Formula & Space group & Method & Remark & Bulk modulus [GPa] & experiment \\
\hline
CdCoTe2 & P-4m2 & MACE-MPA-0 (machine-learned potential) & - & 36 & - \\
Ge3SSe2 & Immm & DFT (LDA) & - & 72 & - \\
cubic TiS2 & Fd-3m & GFN1-xTB (tight binding) & - & 30 & TiS2 (P-3m1): bulk modulus = 45.9 GPa \\
ZrSSe & P-3m1 & rev-vdW-DF2 & - & 35 & - \\
CoPdNi2 & R3m & EAM (force field) & - & 161 & - \\
fcc copper & - & DFT-PBEsol & - & 165 & bulk modulus = 131 GPa \\
Co3Cu3Sn2 & R-3m & MACE-MPA-0 (machine-learned potential) & - & 149 & - \\
CsKHCl & P4mm & SevenNet-l3i5 (machine-learned potential) & - & 16 & - \\
CaMn2Se4 & Fd-3m & MACE-MPA-0 (machine-learned potential) & - & 60 & - \\
CdHg5Te6 & C2 & DFT (LDA) & - & 35 & - \\
NiAg2Cu4 & I4mm & EAM (force field) & doubtful: it relaxed to a cell whose proportions differ from the given one's by over 8% & 111 & - \\
zirconium(IV) oxide & I4/m & PET-OMat-S (machine-learned potential) & - & 71 & ZrO2 (phase not stated): bulk modulus = 212 GPa \\
Pb3Ge5 & Pm & PET-OMat-S (machine-learned potential) & - & 41 & - \\
CdHg2S3 & C222 & Stillinger-Weber (force field) & - & 66 & - \\
bismuth oxyselenide & I4/mmm & MACE-MPA-0 (machine-learned potential) & - & 88 & - \\
SnSi4C5 & P3m1 & PET-OMAD-S (machine-learned potential) & - & 192 & - \\